Gd-doped antipolar orthorhombic Pbca HfO2 with 12.5% Gd on the cation sites and 3.12% charge-compensating O vacancies on the O sites (polar-phase (001) in-plane lattice, ε_∥ = +2%, this phase in its lowest-energy epitaxial orientation, single quasirandom Hf28Gd4O62 supercell) was studied in r2SCAN+rVV10, where its effective coordination number of Gd equals 6.7, its mean bond length of Gd equals 2.327 Å, its effective coordination number of Hf equals 6.6, its mean bond length of Hf equals 2.137 Å, its effective coordination number of O equals 3.3 and its mean bond length of O equals 2.148 Å.
Gd-doped antipolar orthorhombic Pbca Hf0.5Zr0.5O2 with 12.5% Gd on the cation sites and 3.12% charge-compensating O vacancies on the O sites (polar-phase (111) in-plane lattice, ε_∥ = 0%, this phase in its lowest-energy epitaxial orientation, single quasirandom Hf14Zr14Gd4O62 supercell) was studied in r2SCAN+rVV10, where its effective coordination number of Gd equals 6.8, its mean bond length of Gd equals 2.315 Å, its effective coordination number of Hf equals 6.6, its mean bond length of Hf equals 2.124 Å, its effective coordination number of Zr equals 6.6 and its mean bond length of Zr equals 2.142 Å.
Within r2SCAN+rVV10, Gd-doped antipolar orthorhombic Pbca Hf0.75Zr0.25O2 with 6.25% Gd on the cation sites and 1.56% charge-compensating O vacancies on the O sites (stress-free, Hf23Zr7Gd2O63 SQS supercell, one configuration) is found to have an effective coordination number of Gd of 6.9, a mean bond length of Gd of 2.316 Å, an effective coordination number of Hf of 6.7, a mean bond length of Hf of 2.128 Å, an effective coordination number of Zr of 6.6 and a mean bond length of Zr of 2.143 Å.